Computed values

With r²SCAN, we obtain for an O vacancy with added H near the interface of amorphous Al2O3 on amorphous InGaZnO4 (5.1 Å into the amorphous Al2O3 from interface 1) (remark: one site in one model; a nearby site is lower; a lower state of another sort isn't counted; a lower structure may be missing; the passivant doesn't stay bonded at the defect; binding against interstitial H probably comes from the glass's unlike sites, not an attraction; not checked against measurements) a binding energy of H relative to interstitial H at 5.2 Å into the amorphous Al₂O₃, positive for bound, E_F at the a-InGaZnO₄ midgap of 0.67 eV.